Computed values

formula; symmetry; system; theory; remark; result
tetragonal Ti₈N₅; P-4m2; Mo at infinite dilution; r2SCAN; -; "dissolution energy of molybdenum 1.00 eV; solution energy of Mo referenced to its chemical potential at saturation 1.08 eV; volume change per Mo solute atom -0.5 Å3"
tetragonal Y₅AgTe₄ (001) surface; I4/m; -; RPBE; -; RPBE ΔE_ads(*H) -0.34 eV
orthorhombic Tb(SeO₃)Cl (010) surface; Pnma; against: GaN; HSE06, as a correction to r²SCAN+rVV10; 4f levels left out; "HSE06 ionization potential 8.30 eV; HSE06 electron affinity 2.32 eV"
scheelite-type strontium molybdate; -; -; HSE06; -; magnetic moment per atom 0.00 μ_B/atom
Mg2ZnTe3; Cmc21; -; HSE06; -; "calculated min. direct gap 2.97 eV; calculated band gap with SOC 2.68 eV"
trigonal SrMg₂(PO₄)₂; P-3; -; PBE0; -; magnetic moment per atom 0.00 μ_B/atom
Rb2ZnSnS4; I-4; -; DD-r²SCANH with spin-orbit coupling; -; calculated bandgap 3.84 eV
monoclinic YZr₅N₄ (11-2) surface; C2/m; -; r2SCAN; -; work function φ 3.01 eV
hexagonal NdNi₄Ga₆ (21-30) surface; P-6m2; ISPIN = 1; r2SCAN; -; E_surf 1.42 J/m²
monoclinic TlB₁₅As₈P₈; C2; -; r²SCANh; -; "calculated band gap with SOC 0.86 eV; calculated density 4.72 g/cm³; energy above the lowest-energy combination of other phases 163 meV per atom"
triclinic LiTl₇Sn₈P₈S₃₂; P1; -; HSEsol; -; volume 24.5 Å3/atom
orthorhombic Y₂CuTe; Cmcm; -; HSE06; -; volume 25.6 Å3/atom
2H-YCuO₂; P6₃/mmc; -; HSE06; -; calculated min. direct gap 4.06 eV
orthorhombic NaAuTe; Cmcm; ISPIN = 1; r²SCAN+rVV10; -; "calculated density 6.84 g/cm³; cohesive energy 3.03 eV atom⁻¹"
Ta6Nb; R-3; -; r2SCAN; -; fluorine adsorption energy calculated with the r²SCAN functional -2.162 eV
cubic Mg₄Ag₃Sn; Im-3m; -; r2SCAN; -; bulk modulus K 65 GPa
TiPtAl; P63/mmc; -; PBEsol; -; ΔHf -0.92 eV atom⁻¹
perovskite calcium zirconium sulfide; Pnma; -; HSE06; -; ΔHf -1.94 eV atom⁻¹
Zn3TeS2; Cc; (010) surface; r2SCAN; -; E_surf 0.36 J/m²
trigonal Zn₅Te₄Se; P3m1; C interstitial (Cᵢ); r²SCAN+rVV10; -; "change in cell volume induced by one extra carbon atom 10.2 Å3; net spin moment change of the simulation cell after inserting one carbon atom 0.00 Bohr magnetons"
cubic Y₁₅PdAu₁₆; Fm-3m; -; r2SCAN; -; volume 22.7 Å3/atom
tetragonal Ba₄Bi₂O; I4/mmm; -; HSE06; -; magnetic moment per atom 0.00 μ_B/atom
triclinic Cu₂₀CrO₁₂(AsO₄)₇; P1; -; r²SCAN+U; the magnetic order is undecided; magnetic moment per atom 0.04 μ_B/atom
monoclinic strontium pyroborate (Sr₂B₂O₅); P2₁/c; (001)-oriented surface; r2SCAN; -; "E_ads(H₂O) on a metal or metalloid ion -0.57 eV; E_ads(NH₃) on a metal or metalloid ion -0.57 eV; adsorption energy difference (H₂O minus NH₃) at a metal or metalloid cation site 0.00 eV"
orthorhombic Ba₂MgAl₇ (001) surface; C222; -; r²SCAN+rVV10; -; work function φ 3.52 eV
YGa31O48; P1; -; r²SCANh; -; magnetic moment per atom 0.00 μ_B/atom
Ti2VPd; P4/mmm; (110) surface; r2SCAN; -; E_surf 1.97 J/m²
wolframite indium tantalate; -; -; DD-r²SCANH with spin-orbit coupling; -; difference between the lowest direct and fundamental band gaps (E_dir − Eg) in DD-r2SCANH 0.18 eV
monoclinic CeRuGa₂; P2₁/m; -; r2SCAN; -; volume 18.4 Å3/atom
hexagonal LuAgSn; P-62m; -; r2SCAN; -; γ (most stable face and termination) 1.03 J/m²
tetragonal MgHgZn₂Se₄; I-42m; -; r2SCAN; -; volume 25.1 Å3/atom
BaB4O7; Pnma; (101) surface; r2SCAN; with the H2O split; "E_ads(H₂O) on a metal or metalloid ion -1.09 eV; adsorption energy difference (H₂O minus NH₃) at a metal or metalloid cation site -0.23 eV"